Within HSE, the (11-20) surface of rhombohedral LuKF4 (space group R-3m, #166) (3.9 Å thick film) is found to have an ionization potential (IP) of 9.60 eV.